First-principles data

Q: What does LAK on r2SCAN geometries give for an O atom (bonded to 2 Ga and 1 Zn; 2.89 Å from the defect) at interstitial H (charge +1; as a hydroxyl; nearest metals Ga at 2.4 Å, Ga at 2.5 Å, Ga at 2.6 Å, Zn at 2.9 Å and Zn at 3.1 Å) in amorphous Ga-Zn oxide (Ga:Zn = 1:1) (remark: such values missed their lab check; a learned potential made the glass; includes a lasting rearrangement of the glass)?
A: The quadrupole coupling C_Q of ¹⁷O is 5.33 MHz.

Q: What does binary-encounter-Bethe (BEB) theory on G0W0 levels//ωB97X-D3(BJ) give for gaseous MoO2Cl(OH) (name: chloro(hydroxo)dioxomolybdenum) (remark: not checked against measurements)?
A: The electron-impact ionization rate coefficient (Maxwellian electrons, kT = 2 eV) is 1.3e-16 m³/s, the electron-impact ionization rate coefficient (Maxwellian electrons, kT = 3 eV) is 1.5e-15 m³/s, the electron-impact ionization rate coefficient (Maxwellian electrons, kT = 5 eV) is 1.2e-14 m³/s and the electron-impact ionization rate coefficient (Maxwellian electrons, kT = 10 eV) is 7.2e-14 m³/s.

Task: estimate the rev-vdW-DF2 result for the decomposition of adsorbed HCN to adsorbed CN and adsorbed H on silicon-terminated HfSi(210) (indexed with b < c < a).
Answer: C-H distance in the transition state (breaking bond) 1.44 Å, magnitude of the transition state's imaginary frequency (rigid slab) 846 cm-1, net Bader charge on the adsorbate in the transition state -1.15 e and zero-point correction to the forward barrier -0.14 eV

Q: What does r2SCAN+rVV10 give for the reaction SnCl4(g) → SnCl3* + Cl* (dissociative adsorption) at the two atoms of one dimer (bare Ge and bare Ge) on otherwise H-terminated Ge(001)-(2×1) (cell cross-section 2.56 nm² parallel to the surface) (remark: this method missed its lab check on barriers; no saddle was found)?
A: The activation barrier (from the start of the path) is 0.00 eV.